Compound, Space group, Case, Functional, Remark, Result
one Au atom on free-standing pristine monolayer 1T-PtSe2, -, -, rev-vdW-DF2 on r²SCAN+rVV10 geometries, not checked against measurements, barrier to pass through the sheet from where it lands 2.39 eV
"process e⁻ + MoBr(CO)₂ → MoBr(CO)⁻ + CO (DEA, gas phase)", -, -, r²SCAN-D4//ωB97X-D3(BJ), not checked against measurements; a ground state's spin is unsure, thermochemical threshold energy at 0 K -0.03 eV
Cu2O(100) with 5.6 bridging OH per nm² (a model of copper's native oxide) versus amorphous SiO2 with 4.1 OH per nm², -, "initial uptake of tricarbonyl(trimethylenemethane)ruthenium after the inhibitor butanethiol (100 Pa; a layer with a one-molecule gap in each cell wherever it stays), precursor at 10 Pa", transition-state theory on rev-vdW-DF2//r²SCAN+rVV10 (no better than guessing on published processes), "this method missed its lab check on sticking probabilities; first steps on ideal surfaces, not a film's selectivity; one patch of a glass that a learned potential made; the limits are for a further step that takes 1 s or no time; the reference surface relaxed to a lower form; the slab has a lower form; this approach missed its lab check on selectivity; uptake on oxidised Cu may be too low", lower limit of log10 of the uptake rate on oxidised Cu over that on SiO2 (250 °C) -32.8; lower limit of log10 of the uptake rate on oxidised Cu over that on SiO2 (350 °C) -27.5; upper limit of log10 of the uptake rate on oxidised Cu over that on SiO2 (250 °C) -30.4; upper limit of log10 of the uptake rate on oxidised Cu over that on SiO2 (350 °C) -23.4
clean α-Al₂O₃(0001) surface, -, "band of the antisymmetric Al-O stretch of O bonded to three Al and Hf (mixed with the skeletal bend at Al bonded to six O; one mode per cell) at the reacting site after the step HfCl4 → HfCl3* + Cl*, lateral cell size 1.4 nm²", rev-vdW-DF2, such values missed their lab check in r2SCAN+rVV10; the product may have lower forms, harmonic wavenumber 777 cm-1
gaseous GaFBr⁺, -, "singlet, cation of: bromofluorogallium", ωB97X-D3(BJ), -, Ga-F distance 1.675 Å; Ga-Br distance 2.146 Å; Br-Ga-F angle 180 degrees
reaction of CH₃C(O)OOH with GeH(GeH₃)₃ in water to give CH₃COOH and Ge(OH)(GeH₃)₃, -, "undissociated solutes at 1 mol L⁻¹ in pure water, no explicit solvent molecules", r²SCAN-D4/SMD//B3LYP-D4, checked against only a few measurements, Gibbs energy of reaction at 25 °C -339.4 kJ/mol
Pd₂Al₃, P3̄m1, chlorine displaced off-center from the palladium lattice site, RPBE + defect scattering theory, not checked against measurements, residual resistivity in the dilute limit (averaged over directions) 25.9 μΩ cm per at.%
amorphous indium zinc oxide (In:Zn = 1:3) with self-trapped holes forming a peroxide defect of charge +2, -, "on atoms within a few Å of an O site at the top of the valence band, originally bonded to Zn at 1.91 Å, Zn at 2.06 Å, Zn at 2.08 Å, In at 2.15 Å, Fermi level at the conduction band minimum, against the perfect film", r2SCAN meta-GGA, "a learned potential made the glass; not checked against measurements, and a related check on crystals missed; one site in one model; the holes would rather be in the valence band", formation energy (charge +2) 2.54 eV